First-principles data

According to PET-MAD-S 1.6 (machine-learned potential), trigonal Al₂PAs in P3m1 (-3% axial strain in the [0001] direction) has an average volume per atom of 21.3 Å3/atom. At the rev-vdW-DF2 level, hexagonal WMoTe₄ in P6̄m2 (+4.5% biaxial strain in (0001), no Poisson relaxation) shows a mean NN distance of 2.769 Å, a minimum first-shell coordination distance d_min of W of 2.770 Å and a maximum distance from W to its first-shell neighbors of 2.770 Å. At the PBE level, La3Ni3Zn in Cmcm shows a ΔE_f of -0.35 eV per atom. According to PBE, trigonal GaAl₂As₃ in P3m1 has a density ρ of 4.082 g/cm3, a mean NN distance of 2.483 Å, a lattice parameter a of 4.059 Å, a lattice parameter c of 9.934 Å and a mean As-site bond distance (CN = 4) of 2.485 Å. At the GW (G0W0 from PBEsol) level, orthorhombic TiSnO₄ in Pnc2 shows a calculated VBM–CBM gap of 4.22 eV. At the LDA level, monoclinic Zn₂SO₄ in P2/c (-0.75% (001) biaxial strain) shows an orientationally averaged effective hole mass (harmonic average) of 0.624 m₀, an E_strain of 0.431 meV atom⁻¹ and an average in-plane normal stress (+ tensile, − compressive) of -0.680 GPa. At the PBE+U level, orthorhombic Hf₂N₂O in Cmc2₁ shows a calculated VBM–CBM gap of 3.38 eV. According to PET-OMAD-S (machine-learned potential), trigonal TaWMo₃As₅ in P3m1 (remark: without LO-TO splitting) has a maximum zone-center phonon frequency (no LO-TO splitting) of 293 1/cm. At the PBEsol level, orthorhombic BaPbHf₂O₆ in Pmm2 shows an incompressibility of 161 GPa. According to PET-OMAD-S (machine-learned potential), tetragonal K₃TaO₈ in I4̄2m (+1.6% (001) biaxial strain) has an average volume per atom of 15.3 Å3/atom. At the GFN1-xTB (tight binding) level, trigonal Ge₇C in P3m1 shows an average volume per atom of 21.5 Å3/atom. At the PBE+D3(BJ) level, monoclinic NbWS₄ in Cm (-2.4% (100) biaxial strain) shows a lattice parameter a of 11.99 Å, a b of 3.153 Å, a lattice parameter c of 5.475 Å, a density ρ of 6.577 g/cm3, a mean NN distance of 2.406 Å and a minimum first-shell coordination distance d_min of S of 2.398 Å. At the PBE level, trigonal Pd₆SiGe₂ in P3 (+1.6% (0001) biaxial strain) shows a lattice parameter a of 6.790 Å, a lattice parameter c of 3.430 Å, a density ρ of 9.844 g/cm3, a mean NN distance of 2.513 Å, a minimum first-shell coordination distance d_min of Pd of 2.462 Å and a maximum distance from Pd to its first-shell neighbors of 3.320 Å. At the PBE+D3(BJ) level, trigonal Sb₂AlAs₃ in P3m1 (at the lattice parameters of In₂AlAs₃) shows a near-Fermi-level density of states (DOS, window half-width ≈ 0.2 eV) of 0.413 states/eV per atom. According to PBE, chalcopyrite MgSiN2 in I-42d has an average volume per atom of 10.8 Å3/atom. At the MACE-MPA-0 (machine-learned potential) level, trigonal Nb₂C in P3̄m1 (+2.4% biaxial strain in (0001), no Poisson relaxation) (remark: without LO-TO splitting) shows a maximum zone-center phonon frequency (no LO-TO splitting) of 499 1/cm.